Computed values

r²SCAN run on Ta₄Na₃KSi₈O₂₈ (space group P1) finished: bulk modulus B = 41 GPa
r2SCAN+rVV10 run on Zn₃Mg₂O₈H₈Br₄Cl₂ (space group P-1) finished: computed Kane energy at the minimum direct band gap = 0.00 eV
Meep, on r2SCAN+U with the gap of HSE06 run on Cu2Pd3O8 (space group Pmn21) finished: wire-grid PER at 248 nm = 39.9 dB, WGP transmittance at 248 nm = 42 %
HSE run on copper germanium selenide (space group Pnma) finished: computed E_g = 0.8 eV; vs measured: Cu2GeSe3 (Imm2): band gap 0.8 eV (thermal gap)